First-principles data

r2SCAN+rVV10 gives an unsupported 6-cation-layer (001) slab cleaved from ferroelectric o-Hf0.5Zr0.5O2 (Pca21) (polar axis c, Hf and Zr in alternate planes, 1×2 cell, with 2 × (OH⁻ added on the positive face and H⁺ added on the negative face), doped with 1 Zn for Hf and 1 O vacancy per 53 Å² cell, dopants in the middle layers) (remark: not checked against measurements; the doped film is only metastable) a mean change on doping in the bond vectors of cation layer 1 (counted from the polarization's positive face) of 0.51 Å, a mean change on doping in the bond vectors of cation layer 2 (counted from the polarization's positive face) of 0.46 Å, a mean change on doping in the bond vectors of cation layer 3 (counted from the polarization's positive face) of 0.27 Å, a mean change on doping in the bond vectors of cation layer 4 (counted from the polarization's positive face) of 0.07 Å, a mean change on doping in the bond vectors of cation layer 5 (counted from the polarization's positive face) of 0.03 Å and a mean change on doping in the bond vectors of cation layer 6 (counted from the polarization's positive face) of 0.01 Å.
PBEsol on r2SCAN geometries gives Mg on Hf's site (3.2 Å into the monoclinic HfO2(010) from the electrode's outer plane; nearest its centre are Mg at 0.0 Å, O at 1.9 Å and O at 2.0 Å) in a stack of TiN(001)/m-HfO2(010)/TiN(001) stack (remark: atoms' shifts narrowly missed their lab check; one small model of the interface; the stack has a lower, rebuilt form) an initial-state O 1s binding-energy shift caused by the defect (one atom 1.9 Å from the defect's centre) of -0.68 eV, an initial-state O 1s binding-energy shift caused by the defect (one atom 2.0 Å from the defect's centre, the lower in value of 2 sorts there) of -0.42 eV, an initial-state O 1s binding-energy shift caused by the defect (one atom 2.0 Å from the defect's centre, the higher in value of 2 sorts there) of -0.21 eV, an initial-state O 1s binding-energy shift caused by the defect (one atom 2.1 Å from the defect's centre) of -0.43 eV, an initial-state O 1s binding-energy shift caused by the defect (one atom 2.4 Å from the defect's centre) of -0.14 eV and an initial-state O 1s binding-energy shift caused by the defect (one atom 2.6 Å from the defect's centre) of -0.52 eV.
DFT (r2SCAN) predicts that an O atom (bonded to 4 In; 2.91 Å from the defect) at an O vacancy holding one H (charge +1; as H on metal; the missing O was bonded to 3 In; nearest metals In at 1.9 Å, In at 2.0 Å, In at 2.1 Å, In at 3.6 Å and In at 3.7 Å) in indium zinc oxide (amorphous, 5 In per 1 Zn) (remark: such values missed their lab check; a learned potential made the glass; the sign means little, as η is near 1) has a quadrupole coupling C_Q of ¹⁷O of -2.95 MHz and a field-gradient asymmetry η of 0.90.
r2SCAN molecular dynamics predicts that the recoil ejection of Hf from the surface of amorphous HfO2 loaded with 2.5 nm⁻² HCl, starting from the bare surface (kick along the outward normal to the Hf atom, which has 5 Hf-O and 2 Hf-Cl bonds to the surface and lies 1.56 Å below the highest atom, 1.19 nm² cell at 0 K, one trajectory after a recoil of 19.06 eV, the departing fragment being the kicked atoms with any ligands that hung on them, less any that have broken away) (remark: may be off, as the trajectory didn't conserve energy well; a learned potential made the glass) has a greatest force pulling the departing fragment back of 7.10 eV/Å and a rise of the departing fragment at the greatest force of 2.16 Å.
r2SCAN ΔSCF on r2SCAN+rVV10 geometries gives a C atom (in CH3; bonded to 3 H, and to Ti of the surface) of the adsorbed product of the step AlMe2(OiPr) → AlMe(OiPr)* + Me* on clean TiN(100) (coverage 0.86 per nm²) (remark: not checked against measurements; the program warned about the relaxation's electronic state; the product may have lower forms) an initial-state part of the C 1s shift (relative to C bonded to 3 H and Al in gaseous AlMe2(OiPr), after adding the adsorbate-free surface's work function) of -1.12 eV.
LAK on r2SCAN geometries gives a Ga atom (bonded to 4 O; 3.82 Å from the defect) at interstitial H (charge +1; as a hydroxyl; nearest metals Zn at 2.4 Å, Zn at 2.5 Å, Ga at 2.6 Å, Zn at 2.7 Å and Ga at 3.0 Å) in amorphous Ga-Zn oxide (Ga:Zn = 2:1) (remark: such values missed their lab check; a learned potential made the glass; includes a lasting rearrangement of the glass) a quadrupole coupling C_Q of ⁷¹Ga of -12.9 MHz.
HSE06//r2SCAN+rVV10 predicts that the removal of one surface atom as H2O(g) on HBr-covered rutile GeO2(110) (2.8 HBr/nm², initially bare) (1.07 nm² cell) (remark: not checked against measurements; an upper bound; sensitive to the slab's thickness) has a removal energy (at the easiest site found, with any ligands taken from the surface) of 3.02 eV.
PW6B95-D3(BJ)//ωB97X-D3(BJ) gives Si(CH3)3(N(CH3)2)(g) + CH3CH2OH(g) → Si(CH3)3(OCH2CH3)(g) + HN(CH3)2(g) (remark: the same calculation in ωB97M-V missed its lab check on activation energies) an activation enthalpy at 298 K (from separated reactants, singlet path) of 75.3 kJ/mol.
LAK on r2SCAN geometries gives Zn2SnO4 (P4122) with 3.12% of the Zn atoms replaced by Mo (7.7×10²⁰ cm⁻³) (periodic array of neutral dopants, site beside 6 O, at the undoped r2SCAN lattice, no spin-orbit coupling) (remark: not checked against measurements) a Fermi level above the conduction band edge (undoped host with as many electrons in jellium) of 0.947 eV.
optB86b-vdW on r2SCAN geometries gives a potassium dopant on a tantalum site (K_Ta) in tantalum(IV) carbide (Fm-3m) (rich limits set by the pure elements or spontaneous vacancies, ignoring other compounds) (remark: not checked against measurements) a solution energy (Ta-rich, K from bulk K) of 5.68 eV and a solution energy (C-rich, K from bulk K) of 5.09 eV.
rev-vdW-DF2 gives Rh(EtCp)(cod) adsorbed on Rh(100) (cod: 1,5-cyclooctadiene) (remark: an adsorbed state has a lower form, perhaps behind a barrier) a zero-point energy change on adsorption of -0.12 eV, a net Bader charge on the adsorbate of 0.12 e, a work function change on adsorption (one adsorbate per 1.82 nm²) of -1.36 eV and a highest harmonic wavenumber of the adsorbate of 3074 cm-1.
DFT (r2SCAN) predicts that a gold dopant on a zirconium site (Au_Zr) in monoclinic zirconium oxide (P2_1/c) (net spin 1 μB at charge -4 and 0 μB at charge -5) (remark: it has rearranged away from the named sites; one charge is never the lowest (negative U); an unsure charge correction) has a mass-weighted displacement ΔQ between the charge states (-4/-5) of 4.77 amu^½ Å and a largest displacement of an atom between the charge states (-4/-5) of 0.38 Å.
DFT (r2SCAN) gives an O atom (bonded to 4 Zn; 2.82 Å from the defect) at an O vacancy holding one H (charge -1; as H on metal; the missing O was bonded to 4 Zn; nearest metals Zn at 1.6 Å, Zn at 1.8 Å, Zn at 1.8 Å, Zn at 2.5 Å and Zn at 3.4 Å) in amorphous Ga-Zn oxide (Ga:Zn = 1:5) (remark: such values missed their lab check; a learned potential made the glass; metals trap two of the electrons, and in HSE06 such forms are almost never as stable as charge +1) a quadrupole coupling C_Q of ¹⁷O of -3.04 MHz and a field-gradient asymmetry η of 0.64.
r2SCAN-D4//ωB97X-D3(BJ) predicts that the gas-phase silylation MoHCp(CO)3 + SiH4 → MoH(SiH3)(CO)3 + CpH (remark: not checked against measurements; the saddle lies below the separated products; a lower saddle may exist) has an activation enthalpy at 298 K (from separated reactants, singlet path) of 199.0 kJ/mol.
r2SCAN on r2SCAN+rVV10 geometries gives vanadium-doped 2H-MoTe2 (P63/mmc) at a doping level of 4.1×10²⁰ atoms/cm³ (3.12% Mo-site substitution) (bulk layered crystal, periodic array of neutral dopants, at the undoped r2SCAN+rVV10 lattice, no spin-orbit coupling) (remark: not checked against measurements; the sampled k-points may miss some valleys) a Fermi level below the valence band edge of 0.084 eV and a Fermi level below the conduction band edge of 0.934 eV.
detailed balance with unit sticking on RPBE//rev-vdW-DF2 gives AlBr on the Al-terminated (110) surface of D0₂₃ ZrAl3 (remark: the same calculation in rev-vdW-DF2 missed its lab check on binding energies; some starts fell apart, so it may be short-lived) a log10 of the desorption rate constant in s⁻¹ (200 °C) of -0.9, a log10 of the desorption rate constant in s⁻¹ (300 °C) of 2.0 and a log10 of the desorption rate constant in s⁻¹ (400 °C) of 4.0.
LDA on r2SCAN+rVV10 geometries predicts that a shorted FeCAP made of (001)-oriented Pca21 ZrO2 and Mo(110) electrodes (8 cation planes thick, bcc Mo strained to fit the film, abrupt single-domain model, polarization counted from cubic fluorite, with 1 O added for each outermost cation at its top interface, polarized toward the top interface) (remark: not checked against measurements; an energy is sensitive to the k-mesh; includes any change in the interface's reconstruction) has an energy change from the stoichiometric interface (relative to O2 at 0 K, uncorrected) of -4.49 eV per O added.
harmonic transition-state theory on optB88-vdW//rev-vdW-DF2 predicts that the reaction WH2Cp2* + H* → WH2(Cp)* + CpH* on W(110) (remark: the same calculation in rev-vdW-DF2 missed its lab check on barriers; the saddle is only one stage's, and another may be higher; the barrier may be far too high, as the path may not begin at the reactant's lowest pose; DFT didn't follow the whole path) has a log10 of the backward rate constant in s⁻¹ (300 °C, per site at unit coverages) of 3.3.
LAK on r2SCAN geometries predicts that a Ga atom (bonded to 4 O; 3.98 Å from the defect) at interstitial H (charge +1; as a hydroxyl; nearest metals Zn at 2.5 Å, Zn at 2.5 Å, Zn at 2.6 Å, In at 2.7 Å and In at 3.2 Å) in amorphous In-Ga-Zn-O (In:Ga:Zn = 2:1:3) (remark: such values missed their lab check; a learned potential made the glass; includes a lasting rearrangement of the glass) has a quadrupole coupling C_Q of ⁷¹Ga of -15.6 MHz.
transition-state theory with Eckart tunneling on PBE0-D3(BJ)//ωB97X-D3(BJ) gives the protolytic elimination of HCl from InCl3 + PH3 to form In(PH2)Cl2 in the gas phase (remark: the same calculation in ωB97M-V missed its lab check on rates) a log10 of the rate constant in cm³ molecule⁻¹ s⁻¹ (100 °C, high-pressure limit) of -18.5, a log10 of the rate constant in cm³ molecule⁻¹ s⁻¹ (200 °C, high-pressure limit) of -17.4, a log10 of the rate constant in cm³ molecule⁻¹ s⁻¹ (300 °C, high-pressure limit) of -16.6 and a log10 of the rate constant in cm³ molecule⁻¹ s⁻¹ (400 °C, high-pressure limit) of -16.0.
PBE0-D3(BJ)//ωB97X-D3(BJ) predicts that the gas-phase dissociative ionization e⁻ + Cr(C2Me2)(CO)4 → Cr(CO)4 + MeC≡CMe⁺ + 2 e⁻ (C2Me2: 2-butyne) (remark: not checked against measurements) has a thermochemical threshold energy at 0 K of 11.24 eV.
DFT (PBEsol) predicts that a single W adatom on the Al(111) surface whose outermost layer is one-quarter In (remark: not checked against measurements; the adatom is metastable, as it's lower once it enters or rearranges the surface; functionals disagree on its spin; the added element's arrangement is assumed) has a barrier for exchange with a surface atom of 0.673 eV.
ωB97X-D3(BJ) predicts that an intermediate of the gas-phase reaction Ru(C2H5)Cp(CO)2 + Si(OH)(OSiH3)3 → Ru(C2H5)(OH)(CO)2 + Si(OSiH3)3(cyclo[CHCHCHCHCH]) (singlet, with both the old and the new bonds; second reactant: a molecular model of a lone silanol; surface modeled: silica) has a Si-C distance (bond that the reaction forms) of 1.92 Å and a Si-C Mayer bond order (bond that the reaction forms) of 0.91.
LC-ωPBE-D3(BJ)/SMD//B3LYP-D4 predicts that the reaction of HF with Si(GeH3)(OH)2–GeH3 (model compound for SiGe) that cleaves the Si–Ge linkage in aqueous solution (4 further explicit waters, etchant at 1 mol/L, associative path) (remark: this method missed its lab check; in ωB97M-V/SMD it lies below a neighboring minimum, so is no barrier from that side) has a Gibbs energy of the third transition state relative to the separated reactants (H transfer, 25 °C) of 51.6 kJ/mol.